First-principles data

DFT-PBEsol predicts that the (010) surface plane of BeZn₃SeTe₃ [Cm, monoclinic] (8.3 Å thick film) has an ionization energy of 5.39 eV.

DFT (r2SCAN) predicts that a Co dopant on a Cr site in CrPt₅P [P4/mmm, tetragonal] (1/4 substitution) has a lattice constant a of 3.900 Å, a lattice constant c of 6.919 Å, a mean distance from the doped site to its 12 nearest neighbours of 2.785 Å and a change in volume per atom of -0.299 %.

DFT (r2SCAN) gives the (110) surface plane of VMn₂Co [Fm3̄m, cubic] (8.0 Å thick film) (remark: doubtful) a density of states within about 0.2 eV of the Fermi level of 0.436 states/eV per atom, a spin polarisation near the Fermi level of -18.01 % and a largest spin moment on one atom of 3.490 μB.

DFT-PBEsol gives the (100) surface plane of Nb₈Ir [I4/mmm, tetragonal] (9.7 Å thick film) a surface energy of 3.03 J/m2.

DFT (r2SCAN) gives a Mg dopant on a Sc site (site 2 of 2) in YSc₂GaN₄ [Pm, monoclinic] (1/8 substitution) (remark: doubtful: the moment doesn't fit the electron count, so bands are partly filled on this k-mesh) a net spin moment of the cell of 0.523 μB and a largest spin moment on one atom of 0.099 μB.

DFT (r2SCAN) gives the (100) surface of Sn5Se5S [C2/m] (12.2 Å film) a density of states within about 0.2 eV of the Fermi level of 0.497 states/eV per atom.

DFT-PBEsol predicts that Ca₄Cu₃NiSi₈ [C2/m, monoclinic] has a mean distance from Ni to its 6 nearest neighbours of 2.321 Å and a mean distance from Cu to its 6 nearest neighbours of 2.370 Å.

DFT-PBEsol predicts that the (110) surface plane of CrMnRuAs [F4̄3m, cubic] (8.3 Å thick film) (remark: doubtful) has a computed band gap of 0.00 eV.

hybrid DFT (HSE06) predicts that a Cu dopant on a Ca site (site 3 of 3) in breyite (CaSiO₃) [P1̄, triclinic] (1/6 substitution) has a computed gap between filled and empty levels of 3.888 eV, a net spin moment of the cell of 1 μB and a largest spin moment on one atom of 0.748 μB.

DFT (r2SCAN) predicts that an Au dopant on an As site in NbAs [I4₁md, tetragonal] (1/18 substitution) has a lattice constant a of 3.464 Å, a lattice constant c of 11.83 Å, a mean distance from the doped site to its 6 nearest neighbours of 2.717 Å and a change in volume per atom of 0.836 %.

PBEsol+DMFT gives a (112̄0)-oriented film of CuFeSb (thickness ≈ 8 Å) a largest lasting moment of a d shell in the paramagnet of 2.681 μB and a largest instantaneous moment of a d shell of 2.830 μB.

hybrid DFT (HSE06) gives a Bi dopant on a Te site in Ag₂SnSe₂Te [Cm, monoclinic] (1/6 substitution) a computed widest gap near the Fermi level of 0.407 eV and a computed gap between filled and empty levels of 0.000 eV.

r²SCAN+D3(BJ)+SOC predicts that a Bi dopant on a Sn site in orthorhombic Pd₂Sn (1/8 substitution) has a density of states within about 0.4 eV of the Fermi level of 0.363 states/eV per atom.

DFT-PBEsol gives Co₂In₃ [P3̄m1, trigonal] a density of states within about 0.2 eV of the Fermi level of 0.927 states/eV per atom, a spin polarisation near the Fermi level of -26.38 %, a shear modulus (Hill average) of 55.27 GPa, a Young's modulus (Hill average) of 143.1 GPa, an elastic constant C11 of 182.6 GPa and an elastic constant C12 of 92.24 GPa.

BLYP gives the (001) surface plane of TaTi₂O₆ [P4₂/mnm, tetragonal] (8.9 Å thick film) a largest spin moment on one atom of 0.575 μB.

hybrid DFT (HSE06) predicts that GeSi3 [Pmmn] has a formation energy of 0.01 eV/atom.

DFT-PBEsol gives YScIr [P6̄2m, hexagonal] a formation energy of -0.73 eV/atom.

PET-OMat-S (machine-learned potential) predicts that a Sb dopant on a Te site (5-fold site) in FeCr₂Te₄ [C2/m, monoclinic] (1/16 substitution) has a substitution energy of 0.51 eV.

HSE06+D3(BJ) predicts that a nanosheet of ZrSn₄S₂Se₈ [Cm, monoclinic] (2-layer-thick film) has a computed band gap of 0.93 eV.

DFT (r2SCAN) predicts that the (112̄0) surface plane of CaPtZn₂ [R3m, rhombohedral] (8.7 Å thick film) has a density of states within about 0.2 eV of the Fermi level of 0.477 states/eV per atom.

DFT-PBEsol predicts that the (101̄0) surface plane of Pd₆Ge₂As [P6̄2m, hexagonal] (5.9 Å thick film) has a density of states within about 0.2 eV of the Fermi level of 0.296 states/eV per atom.

DFT-PBEsol gives CsCuSe [Cmcm] a lowest optical phonon at the zone centre (negative if imaginary) of 22.14 cm⁻¹.

HSEsol gives the (110) surface plane of WFePt₂ [P4/mmm, tetragonal] (5.8 Å thick film) a net magnetic moment of 0.85 μB/atom.

DFT (r2SCAN) predicts that the (001) surface plane of rutile HfO₂ (8.0 Å thick film) has an ionization energy of 5.44 eV.